## anation of aqueous [HfCl2(H2O)5]²⁺ by Cl⁻ yielding [HfCl3(H2O)4]⁺ + H2O
ωB97M-V/SMD//B3LYP-D4 with no outer waters results
remark: this method missed its lab check; the method's mean absolute error on like measurements is 9.3 log units
log₁₀ K_bind (25 °C): 9.7
Δ_rG⦵(25 °C): -55.1 kJ/mol

## gas-phase silylation Ru(C2H5)Cp(CO)2 + SiH2Cl2 → Ru(SiHCl2)Cp(CO)2 + C2H6
ωB97M-V//ωB97X-D3(BJ) results
remark: not checked against measurements; part of the path wasn't followed, so the barrier may be higher; a lower saddle may exist
enthalpy barrier at 298 K with respect to the free reactants on the singlet potential energy surface: 154.1 kJ/mol

## amorphous InGaZnO4, reaction Ga-O + NH3 → Ga-NH2 + H-O of one molecule with one Ga-O bond, at one 1.84 Å bond picked as typical, with the attacked Ga bonded to 4 O, and the leaving O to 2 Ga and 1 Zn at angles of 118° and 122° to the bond
rev-vdW-DF2 on r²SCAN+rVV10 geometries results
remark: not checked against measurements; a learned potential made the glass; other bonds change too; the search is unsure in glasses with a metal
insertion energy of the intact molecule from the gas phase to a site beside the bond in the empty glass: 0.57 eV

## ordered Hf0.5Zr0.5O2 [Pc, monoclinic], aluminum–tantalum defect pair (Al_Zr–Ta_Hf), polar o-phase, (001) planes stacked Hf/Zr/Hf/Zr, q = -1, spin state S = 1/2, local symmetry ~C1
r²SCAN on HSE06 geometries results
spin population summed over all Al atoms: 0.00 electrons
spin population summed over all Hf atoms: 0.05 electrons
spin population summed over all O atoms: 0.23 electrons
spin population summed over all Ta atoms: 0.64 electrons
spin population summed over all Zr atoms: 0.07 electrons

## orthorhombic ZrSi2 (zirconium disilicide) [Cmcm, orthorhombic], Ni solute, element-rich limits at μ_i = μ_i(pure element) or where a vacancy formation energy reaches zero, other compounds neglected
PBEsol on r²SCAN geometries results
remark: not checked against measurements
equilibrium E_a for interstitial diffusion from the ground-state site, Zr-rich: 3.07 eV
equilibrium E_a for interstitial diffusion from the ground-state site, Si-rich: 3.07 eV

## Ru(10-10) bearing 4.4 terrace F per nm², etch step *RuO3 + *F → RuO3F(g) (the Ru is an adatom, and takes F from the terrace), simulation cell with a 0.92 nm² cross-section parallel to the surface
RPBE//r²SCAN+rVV10 results
remark: not checked against measurements; its electronic state is in doubt; r2SCAN+rVV10's magnetism here may be an artefact; the open-shell product is less sure
reaction energy with the separated products as the final state: 4.09 eV
energy change on desorption of the gaseous product: 4.34 eV

## interstitial Au in OSG (SiCOH) (a quarter of bridging linkages CH2), averaged over the lowest-energy site in each cell
r²SCAN results
remark: not checked against measurements; the glass is a bond-switching model
(1+/0) donor level above the valence band: 2.29 eV
(0/1-) acceptor level above the valence band: 2.32 eV

## gaseous TiC20H40O5 in the saturated vapor over solid Ti2(thd)2(OiPr)6, molecular crystal (P-1, 1 f.u. per primitive cell), hypothetical Hf-analogue packing, disordered crystal modelled with a single ordered arrangement
r²SCAN+rVV10//rev-vdW-DF2 results
remark: the same calculation in rev-vdW-DF2 missed its lab check on differences between like compounds; melting and decomposition are ignored; a very soft mode may overstate the entropy and pressure
mole fraction in the saturated vapor at a total pressure of 1 Torr: 1

## orthorhombic Si2N2O (disilicon dinitride oxide) [Cmc21, orthorhombic], cobalt incorporated on the silicon sublattice (Co_Si), charge +1, spin 3, about C1 symmetry, nucleus: Si with 1 O at 1.61 Å and 3 N at 1.71 to 1.75 Å, 3.09 Å from the atom with the most spin
PBEsol on HSE06 geometries results
remark: not a gapped ground state in this method; the isotropic part lacks core polarization
isotropic hyperfine constant a(²⁹Si): 0.76 MHz
²⁹Si dipolar hyperfine coupling T (A∥ = a_iso + 2T): -0.41 MHz

## Si dangling bond (backed by three O) with added Cl near the interface of SiO2 on Si0.75Ge0.25(001) strained to Si, in the amorphous SiO2, 3.6 Å away from interface 2
r²SCAN results
remark: one site in one model; the site was built around H, so may be tight; a lower structure may be missing; not checked against measurements
energy of reaction for passivation, with the atomic chemical potential fixed by Cl2 molecules and E_F at the centre of the Si0.75Ge0.25 band gap (negative if energy is released): -3.71 eV
passivation energy ΔE_pass with HCl as precursor and 1/2 H2 as by-product (negative = exothermic), E_F at midgap of Si0.75Ge0.25: -2.75 eV

## amorphous In-Ga-Zn-O (In:Ga:Zn = 1:3:2), In atom (with a share of the trapped electrons; neighbours O at 2.23, 2.24, 2.25, 2.25 and 2.46 Å; nearest metal Ga at 2.57 Å; 3.62 Å from the defect) at interstitial H (charge -1; as a hydroxyl; nearest metals Ga at 2.3 Å, Zn at 2.4 Å, Zn at 2.7 Å, In at 2.8 Å and Ga at 2.8 Å)
r²SCAN ΔSCF results
remark: not checked against measurements; a learned potential made the glass; metals trap two of the electrons, and in HSE06 such forms are almost never as stable as charge +1; includes a lasting rearrangement of the glass; without the cell's charged background, about 0.2 eV higher per unit of positive charge
In 3d BE shift vs. mean In BE of the defect-free film: 0.03 eV

## the reaction 2 Co(iPr-amd)2(g) + 1/2 Si2Cl6(g) → Co2Si(s) + 7/2 CH3CH(CH3)NC(CH3)NC(CH3)CH3(g) + CH3CHCH2(g) + 1/2 CH3CN(g) + 3 HCl(g) + 1/2 NH3(g), iPr-amd: N,N'-diisopropylacetamidinate
ωB97M(2) with measured sublimation enthalpies and rev-vdW-DF2's formation energy of the solid results
remark: the same calculation in ωB97M-V missed its lab check
change in enthalpy on reaction, ΔH, at 298 K: 3.59 eV